{"formula": "Co1 Ru1 Si2 Zr1", "sg": "I-4m2", "xc": "SevenNet-0 (machine-learned potential)", "shear modulus (Hill average) [GPa]": 49.23, "Young's modulus (Hill average) [GPa]": 135.3, "elastic constant C11 [GPa]": 221.6, "elastic constant C12 [GPa]": 137.4, "elastic constant C13 [GPa]": 156.9, "elastic constant C33 [GPa]": 290.9}
{"formula": "Au2 Y1", "sg": "I4/mmm", "xc": "PET-OMAD-S (machine-learned potential)", "shear modulus (Hill average) [GPa]": 43.89, "Young's modulus (Hill average) [GPa]": 115.9, "elastic constant C11 [GPa]": 134.0, "elastic constant C12 [GPa]": 92.24, "elastic constant C13 [GPa]": 78.00, "elastic constant C33 [GPa]": 213.8}